First-principles data

bare Cu(111) versus amorphous SiO2 with 4.1 OH per nm², initial uptake of MoCl5 after the inhibitor acetic acid (100 Pa; a full layer wherever it stays), precursor at 10 Pa | transition-state theory on r2SCAN+rVV10 (no better than guessing on published processes) (remark: this method missed its lab check on sticking probabilities; first steps on ideal surfaces, not a film's selectivity; one patch of a glass that a learned potential made; the limits are for a further step that takes 1 s or no time; the slab has a lower form; this approach missed its lab check on selectivity; uptake on Cu(111) is rough) | lower limit of log10 r_uptake(Cu(111)) − log10 r_uptake(SiO2) at 250 °C 6.2 | log10(uptake rate on Cu(111) / uptake rate on SiO2) at 250 °C, upper limit 13.8
the gas-phase dissociative ionization e⁻ + 4-CF3C6H4NH2 → C7H5F3N⁺ (SMILES [NH]c1ccc(C(F)(F)F)cc1) + H + 2 e⁻, parent molecule: 4-(trifluoromethyl)aniline | ωB97M-V//ωB97X-D3(BJ) | thermodynamic threshold (T = 0 K) 12.40 eV
amorphous HfO2 on monolayer MoS2, interstitial H (charge +1; 3.7 Å into the amorphous HfO2 from the interface; nearest its centre are H at 0.0 Å, O at 1.0 Å and O at 1.4 Å) in a stack | PBEsol on HSE06+D3(BJ) geometries (remark: atoms' shifts narrowly missed their lab check; one small model of the interface) | defect-induced initial-state O 1s core-level shift for one atom 1.0 Å from the defect center 1.10 eV | defect-induced initial-state O 1s core-level shift for one atom 1.4 Å from the defect center 0.45 eV | defect-induced initial-state Hf 4f core-level shift for one atom 2.3 Å from the defect center 0.41 eV | defect-induced initial-state O 1s core-level shift for one atom 2.4 Å from the defect center 0.25 eV | defect-induced initial-state Hf 4f core-level shift for one atom 2.5 Å from the defect center 0.20 eV | defect-induced initial-state Hf 4f core-level shift for one atom 2.7 Å from the defect center 0.43 eV
wurtzite GaN in P63mc, Cd on Ga's site next to interstitial H, charge 0, Cs symmetry | PBEsol at r2SCAN's lattice | d(H–N) at the defect 1.044 Å | d(H···N) from the defect H to the closest acceptor it faces 2.178 Å
acid ionization C10H9N2⁺(aq) ⇌ H⁺(aq) + C10H8N2(aq), ligand, in any protonation state: 2,2′-bipyridine | ωB97M-V/SMD//B3LYP-D4 with 12 explicit outer waters (remark: the method's mean absolute error on like measurements is 1.1 log units; a structure keeps a stray imaginary mode) | pKa value at 25 °C 4.4 | standard reaction free energy ΔG° at 25 °C 25.4 kJ/mol
TaN in P-62m, #189, r²SCAN geometry | r2SCAN+SOC + Boltzmann transport with a constant relaxation time (remark: the same calculation in r2SCAN missed its lab check on Hall coefficients for a constant mean free path; the mean Hall coefficient's sign depends on the scattering that is assumed) | 295 K ordinary Hall coeff. (low field, B along a, − for electrons, + for holes) 5.62 ×10⁻¹⁰ m³/C | ordinary part of the weak-field Hall coefficient at 295 K for H//c (RH < 0 if electron-like) -1.74 ×10⁻¹⁰ m³/C | ordinary RH at 295 K (low-field limit, directional average, negative if electron-like) 3.17 ×10⁻¹⁰ m³/C
gaseous Ga(allyl)⁻, doublet, rearranged, anion of: (allyl)gallium | ωB97X-D3(BJ) (remark: more diffuse functions might bind the anion more; the ion is at best metastable) | Hirshfeld charge on Ga -0.44 e | Hirshfeld ρs(Ga) 0.84
isolated neutral Ne–Ni diatomic system, lowest electronic state found, head-on collision, vs. center-of-mass energy | scalar-relativistic MP2 (remark: not checked against measurements) | minimum interatomic separation R_min in a collision at 3 eV 1.540 Å | minimum interatomic separation R_min in a collision at 10 eV 1.294 Å | minimum interatomic separation R_min in a collision at 30 eV 1.062 Å | minimum interatomic separation R_min in a collision at 100 eV 0.819 Å | minimum interatomic separation R_min in a collision at 300 eV 0.599 Å | minimum interatomic separation R_min in a collision at 1000 eV 0.4084 Å
Al in Fm-3m, #225, pair of substitutional titanium atoms on the Al sublattice, cell with 108 lattice sites, actual separation 2.86 Å, nominal site separation 2.82 Å, 4 mutual host neighbours | RPBE on rescaled r2SCAN geometries (remark: the same calculation in r2SCAN missed its lab check on indium's pairs in Cu and Ag; takes r2SCAN's k-mesh correction, which is too large for this functional) | binding energy (positive for attraction) -0.171 eV
clean (110) surface of tungsten, HfCl4 adsorbed on a full inhibitor layer of butanal (bound by butanal → C4H7O* + ½ H2; 4.0 per nm²), less one molecule per cell,, 1.48 nm² periodic slab model | rev-vdW-DF2//r2SCAN+rVV10 (remark: not checked against measurements) | adsorption energy of the intact molecule, negative when bound -1.97 eV
vacant O site near the interface of SiO2 on both polar faces of GaN, 4.8 Å deep in a-SiO2 on N-face GaN (000-1), interface 2, 2 Si neighbours | TASK (remark: one site in one model; shallow levels aren't counted; a nearby site is lower; a lower state of another sort isn't counted) | most stable defect charge state with the Fermi energy at the valence-band maximum of GaN 2 e | stable charge state at the CBM of GaN 0.00 e
gaseous (tert-butyl)tris(dimethylamido)tin (Sn(tBu)(NMe2)3), Sn atom (bonded to 3 N and C), isolated gas-phase molecule | HSE06 ΔSCF on r2SCAN+rVV10 geometries | core-level Sn 3d5/2 binding-energy shift (relative to Sn bonded to 4 C in gaseous SnMe4) 0.03 eV
α-quartz SiO2 in P3_221, #154, Fe dopant on a Si site, charge -1, spin 5/2, about C2 symmetry, nucleus: O with 2 Si at 1.60 to 1.62 Å, 4.34 Å from the atom with the most spin, mean of 2 alike | r2SCAN on HSE06 geometries (remark: in a test radical the isotropic part was over 25% off the all-electron value) | ¹⁷O A_iso -1.13 MHz | anisotropic part b of the ¹⁷O hyperfine interaction (A∥ = a_iso + 2b) -0.21 MHz
clean m-HfO2(-111), C atom (in C2H6N; bonded to 3 H and N; C-N 1.45 Å) of reacted SiMe2(NMe2)2 (split into C4H12NSi (on Hf and O) and C2H6N (on Hf)), θ = 0.76 nm⁻² | PBEsol ΔSCF on r2SCAN+rVV10 geometries (remark: its lab check passed, but had no case like this; other products may be lower) | C 1s core-electron binding energy (CEBE) from the adsorbate-free substrate's vacuum level on a scale anchored to one measured line 290.40 eV
the gas-phase reaction Al(CH3)2I → Al(CH3) + CH3I | optB88-vdW//PBE0-D3(BJ) (remark: not checked against measurements) | heat of reaction, ΔH, at 298 K 295.9 kJ/mol
sinoite (Si2N2O), pair made of the H interstitial and the H interstitial, most favourable atomic arrangement for each defect charge | HSE (remark: not checked against measurements) | relaxation volume ΔV_rel of the 0 charge state 5.2 Å³ | formation energy sensitivity to equibiaxial tensile strain in the (001) plane for the defect with charge 0, ∂E_form/∂ε -81 meV/% | strain coefficient of the formation energy for uniaxial stress along [100], tension positive, charge state q = 0 -9 meV/%
gaseous Nb(O)H3, name: trihydridooxoniobium | B2GP-PLYP-D3(BJ)//ωB97X-D3(BJ) (remark: not checked against measurements) | IP_vert 11.48 eV | ionization energy (adiabatic, cation rearranged) 8.25 eV | vertical EA 0.98 eV | adiabatic electron affinity (EA_a) 1.43 eV | vertical detachment energy (VDE) of the anion 1.71 eV
one Ti adatom on free-standing monolayer 1H-MoS2 with a pore made by emptying the three S columns around one ring, adsorbed state, relaxed | r2SCAN+rVV10 (remark: this method missed its lab check) | atom–sheet distance, measured from the sheet's mid-plane 1.63 Å
OH⁻ formation from Si(OH)2 by gas-phase DEA with loss of neutral Si(OH) | PBE0-D3(BJ)//ωB97X-D3(BJ) (remark: not checked against measurements) | thermodynamic threshold (T = 0 K) 3.60 eV
Si(111), with one H on each top Si atom, reaction Si-H* + BCl3 → Si-BCl2* + HCl (ligand exchange on a hydrogen-ended surface), 1.15 nm² cell | transition-state theory on HSE06-D3(BJ)//r2SCAN+rVV10 with a CCSD(T) cluster correction (remark: not checked against measurements) | decadic logarithm of the unimolecular rate constant (s⁻¹) for reaction of the adsorbed complex at 300 °C -3.5 | decadic logarithm of the unimolecular rate constant (s⁻¹) for reaction of the adsorbed complex at 400 °C -1.1
wurtzite GaN co-doped with Zn (25% of cation sites) and Nb (12.5% of cation sites), σ = 0, single SQS configuration, Ga30Zn12Nb6N48 | r2SCAN+rVV10 | mean Z*⊥(Ga), perpendicular to c 2.77 e | average Born effective charge of Ga along the c axis 2.85 e | mean Z*⊥(Nb), perpendicular to c 4.05 e | average Born effective charge of Nb along the c axis 4.75 e | mean Z*⊥(Zn), perpendicular to c 1.92 e | average Born effective charge of Zn along the c axis 2.12 e
beta-Si3N4, Ta dopant on a Si site, total magnetic moment 0 μB for q = +1 and 1 μB for q = 0 | DD-r2SCAN (remark: such barriers missed their lab check, and real ones can be far lower) | electron capture barrier from Marcus theory (initial charge state +1) 2.21 eV
reaction Ti(CH3CH(CH3)O)4* + H* → Ti(CH3CH(CH3)O)3* + CH3CH(CH3)OH* on Al-terminated γ-TiAl(110) | RPBE//rev-vdW-DF2 (remark: this method puts whole depositions too far uphill) | reaction energy at infinite separation of the adsorbed species 0.47 eV
molybdenum impurity at the (11-21)[1-100] symmetric tilt boundary in hexagonal close-packed ruthenium, areal solute density 1/0.84 nm⁻² | GGA-PBEsol (remark: the same calculation in r2SCAN missed its lab check) | solute binding energy at the most stable site relative to a substitutional site in bulk Ru, negative if bound -0.18 eV
a-InGaZnO4 (cooling rate 3 K/ps), O atom (bonded to 1 In, 1 Ga and 2 Zn; 3.88 Å from the defect) at interstitial H (charge +1; as a hydroxyl; nearest metals Zn at 2.4 Å, Zn at 2.5 Å, In at 2.7 Å, Ga at 2.7 Å and Zn at 2.8 Å) | HSE06 on r2SCAN geometries (remark: such values missed their lab check; a learned potential made the glass; includes a lasting rearrangement of the glass) | ¹⁷O C_Q 1.96 MHz
gas-phase ligand-exchange reaction AlCl3 + AlH3 → AlHCl2 + AlH2Cl | ωB97X-D3(BJ) | distance between the Al and Cl atoms of the reacting bond in the first reactant 2.07 Å | Al-Cl Mayer BO (reacting bond, reactant 1) 1.27 | Hirshfeld charge of Al in the first reactant 0.54 e | d(Al–H) of the reacting bond in the second reactant 1.59 Å | Mayer bond order (MBO) of the reactive Al–H bond in the second reactant 0.95 | Hirshfeld charge on Al in the second reactant 0.49 e
gas-phase reaction Sn(OiPr)4 → Sn(OiPr)3 + OiPr | r2SCAN-D4//PBE0-D3(BJ) (remark: not checked against measurements) | bond dissociation energy at 298 K (as an enthalpy) 292.3 kJ/mol
Sc-doped, O-deficient tetragonal Hf0.5Zr0.5O2 (P42/nmc) with Sc on 6.25% of cation sites and compensating vacancies on 1.56% of O sites, film constrained in plane to the (111) net of the polar phase, biaxially strained by -2%, own lowest-energy orientation, alloy modeled by one Hf15Zr15Sc2O63 SQS | r2SCAN+rVV10 (remark: not checked against measurements; the tetragonal cell is distorted, and is tetragonal only on average) | shortest pseudocubic lattice parameter 5.069 Å | median of the three pseudocubic lattice parameters 5.071 Å | longest pseudocubic lattice parameter 5.196 Å
clean (100) facet of TiN, ordered monolayer of the phosphonic acid C4H11O3P (R-PO(OH)2 → RPO3* + H2, R = butyl), 3.74 molecules per square nanometre, with 1 in the computational cell | rev-vdW-DF2 (remark: this kind of calculation missed its lab check) | monolayer thickness (top atom of the uncoated surface to top atom of the molecules, excluding H) 6.6 Å
amorphous multicomponent oxide with In, Ga and Zn cations in a mole ratio of 10:1:1, O atom (neighbours In at 2.07 Å (which has 5 O), In at 2.12 Å (5 O), In at 2.16 Å (5 O); 2.6 Å from the defect) at an O vacancy (charge +2; the missing O was bonded to 3 In and 1 Zn; nearest metals Zn at 2.3 Å, In at 2.3 Å, In at 2.4 Å, In at 2.7 Å and Zn at 3.1 Å) | HSE06 on r2SCAN geometries (remark: such values missed their lab check; a learned potential made the glass) | ¹⁷O C_Q 4.94 MHz | asymmetry ηQ of the quadrupole coupling tensor 0.28
clean rutile TiO2(110) surface after O → 2 F exchange at 3.5 O sites per nm², in-plane supercell area: 1.15 nm2 | r2SCAN+rVV10 (remark: sensitive to the slab's thickness) | shift of the vacuum level from the unmodified surface, relative to the potential deep in the slab 1.19 eV
clean (001) surface of silicon with 2×1 periodicity, reaction BH3(g) → BH2* + H* (dissociative adsorption; BH2 goes to the Sb atom and H to the Si atom) at the two atoms of one dimer (bare Si and bare Sb), 2.36 nm² simulation cell | RPBE//r2SCAN+rVV10 (remark: r2SCAN+rVV10 missed its lab check on barriers; a higher saddle may lie on the way; the adsorbed state is at another site) | Ea from the adsorbed state 1.44 eV